Simulation summary

crystal, symmetry, functional, average Sn-site bond length (6 nearest neighbors) [Å]
monoclinic SnPtSe4, P2/m, PBE+D3(BJ), 2.716
monoclinic tin(II) iodide (SnI2), C2/m, rVV10, 3.235